First-principles data

Formula; Symmetry; Case; Method; Result
cubic K2TaNbO6; Fm-3m; -; SevenNet-l3i5 (machine-learned potential); "Hill shear modulus 107.8 GPa; Young's modulus (Voigt–Reuss–Hill average) 269.4 GPa; ΔH_mix relative to KTaO3 (Pm-3m) and KNbO3 (Pm-3m) 0.366 meV atom⁻¹; Voigt-Reuss-Hill Poisson ratio ν_VRH 0.250; polycrystalline P-wave velocity 7.577 km/s; transverse sound velocity vt of the polycrystalline aggregate 4.377 km/s"
Zr10In3Bi3; P-62m; neutral N interstitial, 32-atom cell, from the pure elements; PET-OMat-S (machine-learned potential); E_f -3.78 eV